crystal  system  functional  remark  result
magnesium oxide  F_O–Al_Mg, in its lowest form at each charge  DFT-HSE06  the pair may not be bound; not checked against measurements  relaxation volume ΔV_rel of the +2 charge state, Fermi energy at the valence band edge 1.1 Å^3; relaxation volume (charge state +2, electron reservoir at the CBM) 21.8 Å^3; min. slope of formation energy vs. (001) biaxial tensile strain across orientational variants of the defect, q = +2, EF = VBM -26 meV/%; (dE_f/dε_∥)_max over orientations, (001) biaxial strain, tension positive, q = +2, EF = E_VBM 4 meV/%; minimum ∂E_form/∂ε over orientations, uniaxial tension along [110] with lateral relaxation, charge state +2, Fermi level at Ev -12 meV/%; upper limit over orientations of the formation energy vs. tensile strain slope, uniaxial stress along [110], charge +2, Fermi energy at the valence band edge 2 meV/%
hydrogen-free a-SiOC containing 9 at.% carbon (Si₄₂C₁₀O₆₄ cell)  reaction Si-C + HCl → Si-Cl + H-C of one molecule with one Si-C bond, at one 1.88 Å bond picked for a low product, with the attacked Si bonded to 3 O and 1 C, and the leaving C to 4 Si at angles of 108°, 110° and 128° to the bond, with the molecule beside it, before it reacts  r2SCAN+rVV10  the glass is a bond-switching model  partial charge of the attacked silicon from Bader analysis 3.13 e; q_Bader(leaving C) -2.72 e; Bader charge q of the Cl from the incoming molecule -0.35 e; Bader charge on the transferred H atom 0.34 e
pristine (101̄0) facet of hexagonal wurtzite ZnO  etch step CF3I(g) → CF3 (on 1 O) + I (on 2 Zn) (CF3I breaking its C-I bond), 1.34 nm² cell  rev-vdW-DF2//r2SCAN+rVV10  not checked against measurements  reactant adsorption energy (negative if bound) -0.84 eV; E(product) − E(separated reactants) -2.68 eV
bond scission in SiI₂* yielding SiI* + I* on Si-terminated HfSi(210) (axes chosen so that b < c < a)  -  harmonic transition-state theory on r2SCAN+rVV10//rev-vdW-DF2  the same calculation in rev-vdW-DF2 missed its lab check on barriers  log10(k1/s⁻¹), forward step, T = 200 °C 10.4; log10(k1/s⁻¹), forward step, T = 300 °C 10.8; log10(k1/s⁻¹), forward step, T = 400 °C 11.1; log10 of the backward rate constant in site⁻¹ s⁻¹ at 300 °C and unit coverages 10.4; base-10 logarithm of the reactive sticking coefficient at 300 °C 0.0